Within DFT-HSE06, monoclinic SnCdAgCuSe4 (C2, no. 5) is found to have a theoretical electronic band gap of 0.61 eV.
Within DFT-HSE06, a (11-20) slab of trigonal RhNaS2 (P-3m1, no. 164) (t_film = 9.0 Å) is found to have an electron affinity (EA) of 4.10 eV.
trigonal Sn6Au3Pd (P3m1, no. 156) was studied in DFT-r2SCAN, where its density of states within about 0.2 eV of the Fermi energy equals 0.396 states/eV per atom.
Within DFT-HSE06, a neutral Mo-on-Se antisite (site 1 of 4) in WTiMo2Se8 (Imm2) (24-atom cell) (remark: doubtful: the cells may differ in a second way, such as a distortion that only some of them made, so their differences needn't come from the stated change) is found to have a density of states within about 0.4 eV of the Fermi energy of 0.139 states/eV per atom.
A cadmium substitutional on tin in cubic SnAuZr6 (Pm-3, no. 200) (substitution level 1/4) was studied in PET-OMat-S (machine-learned potential), where its substitutional energy equals 1.25 eV.
orthorhombic PdNb5TiTa (Immm, no. 71) was studied in DFT-r2SCAN, where its crystallographic density Dx equals 9.580 g/cm3, its average nearest-neighbor distance equals 2.824 Å, its average distance from Ta to its 8 nearest neighbors equals 2.824 Å and its average distance from Ti to its 8 nearest neighbors equals 2.824 Å.
Within vdW-DF-C09, cubic BiSnAu (F-43m, no. 216) (remark: doubtful) is found to have a density of states within about 0.2 eV of the Fermi energy of 0.396 states/eV per atom.
The (110) surface of AuAg8 (I4/mmm) (6.1 Å film) was studied in DFT-HSE06 (remark: doubtful: it includes the strain energy of another functional's geometry), where its γ_surf equals 0.88 J/m^2.
Pd substituting for Cu in delafossite CuAlO2 (R-3m) (1 in 16) was studied in AM05 (remark: doubtful: it includes the strain energy of another functional's geometry), where its substitutional energy equals 0.78 eV.
Within r2SCAN+D3(BJ)-ATM, a free-standing 2D crystal of trigonal GeBiTe3 (P-31m, no. 162) (number of layers: 2) is found to have a cleaving energy of 0.24 J/m^2.
Within DFT-PBEsol, tetragonal Zn2Au3Ti (P4/mmm, no. 123) is found to have an enthalpy of formation of -0.32 eV atom⁻¹.
AlTi2C MAX phase was studied in r2SCAN+rVV10, where its density of states within about 0.4 eV of the Fermi energy equals 0.363 states/eV per atom.